{"formula": "YBe2(BO3)2(OH)", "sg": "C2, #5", "xc": "HSE06 with spin-orbit coupling", "minimum direct gap minus fundamental gap from HSE06 with spin-orbit coupling [eV]": 0.00, "Eg(HSE06) − Eg(HSE06+SOC) [eV]": 0.00}
{"formula": "SiSe", "sg": "Cmc21, #36", "xc": "HSE06 with spin-orbit coupling", "minimum direct gap minus fundamental gap from HSE06 with spin-orbit coupling [eV]": 0.00, "Eg(HSE06) − Eg(HSE06+SOC) [eV]": 0.01}
{"formula": "gamma-GeTe", "sg": "Pnma, #62", "xc": "HSE06 with spin-orbit coupling", "minimum direct gap minus fundamental gap from HSE06 with spin-orbit coupling [eV]": 0.00, "Eg(HSE06) − Eg(HSE06+SOC) [eV]": 0.07}
{"formula": "β-SnS", "sg": "Cmcm", "xc": "HSE06 with spin-orbit coupling", "minimum direct gap minus fundamental gap from HSE06 with spin-orbit coupling [eV]": 0.52, "Eg(HSE06) − Eg(HSE06+SOC) [eV]": 0.02}
{"formula": "Te3Se3", "sg": "R-3, #148", "xc": "HSE06 with spin-orbit coupling", "minimum direct gap minus fundamental gap from HSE06 with spin-orbit coupling [eV]": 0.06, "Eg(HSE06) − Eg(HSE06+SOC) [eV]": 0.06}
{"formula": "CuAsS2", "sg": "Pnma, #62", "xc": "HSE06 with spin-orbit coupling", "minimum direct gap minus fundamental gap from HSE06 with spin-orbit coupling [eV]": 0.04, "Eg(HSE06) − Eg(HSE06+SOC) [eV]": 0.01}
{"formula": "SnGeTe2", "sg": "Fd-3m, #227", "xc": "HSE06 with spin-orbit coupling", "minimum direct gap minus fundamental gap from HSE06 with spin-orbit coupling [eV]": 0.00, "Eg(HSE06) − Eg(HSE06+SOC) [eV]": 0.24}
{"formula": "ZrSi", "sg": "F-43m, #216", "xc": "HSE06 with spin-orbit coupling", "minimum direct gap minus fundamental gap from HSE06 with spin-orbit coupling [eV]": 0.00, "Eg(HSE06) − Eg(HSE06+SOC) [eV]": 0.06}
{"formula": "2H-MoSe2", "sg": "P63/mmc", "xc": "HSE06 with spin-orbit coupling", "minimum direct gap minus fundamental gap from HSE06 with spin-orbit coupling [eV]": 0.28, "Eg(HSE06) − Eg(HSE06+SOC) [eV]": 0.04}
{"formula": "SnSi", "sg": "F-43m, #216", "xc": "HSE06 with spin-orbit coupling", "minimum direct gap minus fundamental gap from HSE06 with spin-orbit coupling [eV]": 0.30, "Eg(HSE06) − Eg(HSE06+SOC) [eV]": 0.10}
{"formula": "CdZnSi2As4", "sg": "I-4, #82", "xc": "HSE06 with spin-orbit coupling", "minimum direct gap minus fundamental gap from HSE06 with spin-orbit coupling [eV]": 0.00, "Eg(HSE06) − Eg(HSE06+SOC) [eV]": 0.07}
{"formula": "TeSe2", "sg": "C2, #5", "xc": "HSE06 with spin-orbit coupling", "minimum direct gap minus fundamental gap from HSE06 with spin-orbit coupling [eV]": 0.07, "Eg(HSE06) − Eg(HSE06+SOC) [eV]": 0.06}